DFT results

Crystal  Symmetry  Case  Theory  Result
AlMo3O6  P-62m  -  r2SCAN  mass per unit volume 6.35 g/cm3; E_compound − E_competing phases 368 meV per atom; E_coh per atom 5.64 eV atom⁻¹; density of states at the Fermi energy 0.26 per eV per atom
Co2NiAl2  I4mm  -  PBEsol  mass per unit volume 6.84 g/cm3; E_compound − E_competing phases 111 meV per atom; density of states at the Fermi energy 1.10 per eV per atom
NiCr3O6  R-3m  -  r2SCAN+U  mass per unit volume 4.90 g/cm3; E_compound − E_competing phases 240 meV per atom; density of states at the Fermi energy 0.24 per eV per atom
BiCu3O4  I4/mmm  -  r2SCAN+rVV10  mass per unit volume 7.43 g/cm3; E_compound − E_competing phases 141 meV per atom; E_coh per atom 4.08 eV atom⁻¹; density of states at the Fermi energy 0.37 per eV per atom
Nb3Mn3GaGe2  P-62m  -  LDA  mass per unit volume 8.81 g/cm3; E_compound − E_competing phases 47 meV per atom; density of states at the Fermi energy 0.54 per eV per atom
TiSnSi  P-1  -  r2SCAN  mass per unit volume 5.57 g/cm3; E_compound − E_competing phases 92 meV per atom; E_coh per atom 4.64 eV atom⁻¹; density of states at the Fermi energy 0.42 per eV per atom
CuAl2Sn2P5  P21212  -  r2SCAN+rVV10  mass per unit volume 3.93 g/cm3; E_compound − E_competing phases 4 meV per atom; E_coh per atom 3.99 eV atom⁻¹
Pd2HfO5  P-1  -  r2SCAN  mass per unit volume 8.48 g/cm3; E_compound − E_competing phases 87 meV per atom; E_coh per atom 5.25 eV atom⁻¹
Al2MoSe4  C2/m  -  r2SCAN+rVV10  mass per unit volume 4.91 g/cm3; E_compound − E_competing phases 214 meV per atom; E_coh per atom 4.13 eV atom⁻¹; density of states at the Fermi energy 0.20 per eV per atom
Co4Zn5  I4/mmm  -  r2SCAN  mass per unit volume 8.44 g/cm3; E_coh per atom 2.88 eV atom⁻¹; density of states at the Fermi energy 0.724 per eV per atom
Sc6Ge  P21  treated as non-magnetic  r2SCAN  mass per unit volume 3.50 g/cm3; E_coh per atom 4.28 eV atom⁻¹; density of states at the Fermi energy 1.209 per eV per atom
Al2RuO6  P321  -  r2SCAN  mass per unit volume 4.90 g/cm3; E_compound − E_competing phases 76 meV per atom; E_coh per atom 5.56 eV atom⁻¹; density of states at the Fermi energy 0.15 per eV per atom